Computed values

| formula | space group | system | theory | remark | Hf-177 isotropic HFCC [MHz] | axial part (A∥ − A_iso)/2 of the ¹⁷⁷Hf hyperfine tensor [MHz] |
|---|---|---|---|---|---|---|
| monoclinic HfO2 | P21/c | Sc on Hf's site next to a vacancy of O, charge 0, spin 1/2, on the O site with 3 Hf at a mean 2.08 Å, about C1 symmetry, nucleus: Hf with 7 O at 2.05 to 2.25 Å, 3.38 Å from the atom with the most spin | r2SCAN on HSE06 geometries | hardly checked against measurements for such a metal; the orbital term is left out, and may be large; the isotropic part lacks core polarization | 16.0 | 0.41 |
| bixbyite yttrium sesquioxide | - | hafnium substitutional on yttrium neighboring a hafnium substitutional on yttrium, charge -1, spin 1/2, on the Y site with 6 O at a mean 2.28 Å and the Y site with 6 O at a mean 2.28 Å, about C1 symmetry, nucleus: Hf with 6 O at 2.01 to 2.20 Å, part of the defect, 3.45 Å from the atom with the most spin | DD-PBE0 on HSE06 geometries | hardly checked against measurements for such a metal; the isotropic part lacks core polarization | 2.94 | 0.14 |
| HfZrO4 | Pc | Si on Hf's site next to a vacancy of O, polar orthorhombic phase, Hf and Zr in alternate (001) planes, charge +1, spin 1/2, on the O site with 2 Hf and 2 Zr at a mean 2.19 Å, about C1 symmetry, nucleus: Hf with 6 O at 2.02 to 2.28 Å, with the most spin | HSE06 | hardly checked against measurements for such a metal; this charge is never the stable one; the isotropic part lacks core polarization | 131 | 10.8 |
| hafnium(IV) silicate | I41/amd | lanthanum substitutional on hafnium neighboring an interstitial hydrogen atom, charge -1, spin 1/2, about C1 symmetry, nucleus: Hf with 8 O at 2.10 to 2.40 Å, 4.07 Å from the atom with the most spin | HSE06 | this charge is never the stable one; the isotropic part lacks core polarization | 20.0 | 1.62 |